Computed values

With DFT (PBEsol), we obtain for diffusion of the Al self-interstitial along the metastable form of the Σ5 (310)[001] symmetric tilt grain boundary in θ-CuAl2 (remark: not checked against measurements; metastable, as the host can rebuild around the defect; the defect's lowest form includes an antisite, and might come apart; a path might leave an antisite behind; may depend on the cell's width) a migration energy barrier in the [1-30] direction of 0.75 eV, a lowest activation energy for migration along the boundary minus that in the bulk of -0.22 eV and a migration barrier in the easiest direction minus the bulk's, plus the segregation energy of -1.61 eV.
Calculations on a Zn atom (bonded to 4 O at 1.95 to 2.02 Å) in amorphous InGaZnO4 of low density (4.75 g/cm³) (defect-free, quenched sample 6) with HSE06 on r²SCAN geometries (remark: such values missed their lab check; a learned potential made the glass) yield an electric quadrupole interaction constant C_Q(⁶⁷Zn) of -12.0 MHz.
Calculations on the sublimation Ta2(OiPr)8(OMe)2(s) → Ta2(OiPr)8(OMe)2(g) (molecular crystal, space group P-1, Z = 1 in the primitive cell) with rev-vdW-DF2 (remark: this method missed its lab check on differences between like compounds; this functional's sublimation energies depend on the pseudopotentials) yield a sublimation energy excluding zero-point and thermal contributions of 151.7 kJ mol⁻¹, a heat of sublimation at 298 K of 149.3 kJ mol⁻¹, a negative of the intermolecular contribution to the lattice energy (−U_inter) of 159.7 kJ mol⁻¹ and a ΔE_relax (isolated molecule, crystal geometry → optimized geometry) of -7.9 kJ mol⁻¹.
Calculations on an In atom (bonded to 5 O; 3.63 Å from the defect) at an O vacancy holding one H (charge -1; as H on metal; the missing O was bonded to 3 In and 1 Ga; nearest metals In at 1.6 Å, In at 1.7 Å, In at 2.5 Å, In at 3.3 Å and In at 3.4 Å) in a-In–Ga–Zn–O with cation ratio In:Ga:Zn = 4:1:1 with HSE06 on r²SCAN geometries (remark: such values missed their lab check, which had only other elements; a learned potential made the glass; it may ionize in a larger cell; metals trap two of the electrons, and in HSE06 such forms are almost never as stable as charge +1) yield a ¹¹⁵In nuclear quadrupole coupling constant (C_Q) of -191 MHz.
With harmonic transition-state theory on rev-vdW-DF2, we obtain for CH3CHCH(ads) → CH3CCH(ads) + H(ads) on CoSi2(110) with mixed Co/Si termination (remark: this method missed its lab check on barriers) a base-10 logarithm of the forward reaction rate constant in s⁻¹ at 200 °C of 5.6, a base-10 logarithm of the forward reaction rate constant in s⁻¹ at 300 °C of 6.8, a base-10 logarithm of the forward reaction rate constant in s⁻¹ at 400 °C of 7.7 and a lg(k_rev/s⁻¹) at 300 °C, site-normalised, unit coverages of 7.4.
With ωB97M-V/SMD//B3LYP-D4, we obtain for the third intermediate in the aqueous cleavage of the Si-N bond of SiF2-NH in the ring SiF2NH(SiH2NH)2 (a cluster model of silicon nitride) by water (3 further explicit waters, in pure water, associative path; at this point: adduct) a Si-N WBO (bond to leaving group) of 0.40, an IAO charge on the central Si atom of 1.91 e, an IAO-derived partial atomic charge on the N being displaced of -0.95 e and a Wiberg bond order of the new Si–O bond of 0.72.
Calculations on vacancy-compensated Sr-doped Pca2₁ Hf0.5Zr0.5O2, Sr on 3.12% of cation sites and vacancies on 1.56% of O sites ((111) film with εxx = εyy = +2% in the film plane, one quasirandom Zr16Hf15SrO63 supercell, monodomain, index 1 for the long axis, index 3 for the polarization direction relative to fluorite) with r²SCAN+rVV10 yield an electronic (clamped-ion) part of the piezoelectric coefficient e33 of 0.58 C/m², an e33^int of -1.95 C/m² and a clamped-ion elastic constant C33 of 410 GPa.
With r²SCAN+rVV10, we obtain for a C atom (in C5O5W; bonded to O and W, and to Ni of the surface) of reacted W(CO)6 (split into C5O5W (on Al and Ni) and CO (on Ni)) on clean NiAl(110) (adsorption density 1.08 nm⁻²) (remark: other products may be lower) a carbon–oxygen bond length of 1.23 Å, a carbon–tungsten bond length of 2.07 Å, a length of the C-Ni bond to the substrate of 1.94 Å and a vertical position with respect to the top non-H surface atom prior to adsorption of 1.8 Å.